Calculations on an O atom (bonded to 4 In at 2.12 to 2.24 Å) (the higher in coupling of 2 such) in amorphous In-Ga-Zn-O (In:Ga:Zn = 10:1:1) (defect-free, quenched sample 5) with LAK on r²SCAN geometries (remark: such values missed their lab check; a learned potential made the glass) yield a ¹⁷O NMR quadrupolar coupling parameter C_Q of 1.59 MHz.
With r²SCAN+rVV10, we obtain for initially bare CoSi2(111), ending in a Si-Co-Si trilayer, after adsorbing 12.8 Cl per nm² (1.10 nm² cell) (remark: a rebuilt layer, which a real surface needn't reach) a work function of 5.34 eV and a work function change relative to the unmodified surface of 0.01 eV.